With r²SCAN+D4, we obtain for CdSe (cadmium selenide) (Fm-3m, No. 225) (input space group Pnma, No. 62) an energy relative to the rocksalt structure of 0.21 meV/atom.
Calculations on zinc-blende strontium oxide with MACE-MPA-0 (machine-learned potential) yield an energy relative to the rocksalt structure of 138.9 meV/atom.
Calculations on GeTe (germanium telluride) (P63/mmc, No. 194) with DFT (LDA) (remark: doubtful: it includes the strain energy of another functional's geometry) yield an energy relative to the rocksalt structure of 62.42 meV/atom.
With DFT (PBEsol), we obtain for B3 magnesium oxide (remark: doubtful: it includes the strain energy of another functional's geometry) an energy relative to the rocksalt structure of 151.0 meV/atom.
Calculations on TlI-type silver chloride with DFT (PBE) yield an energy relative to the rocksalt structure of 34.04 meV/atom.
Calculations on LiCl (lithium chloride) (Pm-3m, No. 221) with r²SCAN+D4 yield an energy relative to the rocksalt structure of 306.4 meV/atom.
Calculations on zinc-blende scandium nitride (F-43m, No. 216) with DFT (r2SCAN) (remark: doubtful: it includes the strain energy of another functional's geometry) yield an energy relative to the rocksalt structure of 348.4 meV/atom.
Calculations on zinc-blende niobium nitride (F-43m, No. 216) with DFT (r2SCAN) (remark: doubtful: it includes the strain energy of another functional's geometry) yield an energy relative to the rocksalt structure of 242.0 meV/atom.
Calculations on WC-type vanadium nitride with DFT (PBE) (remark: doubtful: it includes the strain energy of another functional's geometry) yield an energy relative to the rocksalt structure of -190.4 meV/atom.
With DFT (PBEsol), we obtain for B3 hafnium nitride (remark: doubtful: it includes the strain energy of another functional's geometry) an energy relative to the rocksalt structure of 347.8 meV/atom.
Calculations on BaS (barium sulfide) (P63/mmc, No. 194) (starting from the wurtzite structure) with PBE+D3(BJ) (remark: doubtful: it includes the strain energy of another functional's geometry) yield an energy relative to the rocksalt structure of 157.1 meV/atom.
With rVV10, we obtain for orthorhombic germanium monosulfide (Pnma, No. 62) an energy relative to the rocksalt structure of -45.90 meV/atom.